Simulation summary

formula & case & method & result \\
\hline
third intermediate in the aqueous cleavage of the Si-O bond of SiF3-OZr(OH)3 (a cluster model of a silicate of Zr) by F⁻ & 3 further explicit waters, etchant at 1 mol/L, associative path; at this point: adduct & B3LYP-D4/C-PCM & Si–O distance to the leaving group 1.841 Å \\
third transition state in the aqueous cleavage of the Si-O bond of Si(CH3)(OH)2-OSiH3 (a cluster model of a low-k organosilicate) by HF & 2 further explicit waters, etchant at 1 mol/L, associative path; at this point: Si-O breaks & B3LYP-D4/C-PCM & Si–O distance to the leaving group 2.261 Å; magnitude of the imaginary vibrational frequency 120 1/cm \\